Simulation summary

Formula & Space group & Case & Theory & Calculated smallest valence-to-conduction band gap at the same k-point [eV] & observed \\
\hline
Ge5Si & Imm2 & (010) surface, 18.0 Å film, hydrogen-capped & PBEsol & 0.756 & - \\
γ-CuBr & F-43m & (110) surface, 10.1 Å film & HSE06 & 2.521 & bulk CuBr (γ, F-43m): band gap = 2.91 eV (298 K, direct) \\
trigonal GeSi$_{2}$ & No. 156 & (11$\bar{2}$0)-oriented surface, slab thickness 5.9 Å, H-passivated & PBE & 1.520 & - \\
orthorhombic GaIn$_{2}$P$_{3}$ & No. 44 & (100)-oriented surface, t$_{film}$ = 4.0 Å & HSE06@PBE & 2.563 & - \\